{"compound": "triclinic Cd5S2Se2Te", "space_group": "P1", "method": "r2SCAN", "cell parameter a [Å]": 4.326, "lattice parameter b [Å]": 6.085, "unit-cell parameter c [Å]": 11.46}
{"compound": "tetragonal Nb5Se4", "space_group": "I4/m", "system": "bismuth replacing niobium (7-fold site), 1 out of 15", "method": "r2SCAN", "cell parameter a [Å]": 10.03, "unit-cell parameter c [Å]": 3.509, "average distance from the impurity site to the 7 nearest atoms [Å]": 2.935, "volumetric strain based on volume per atom [%]": 3.456}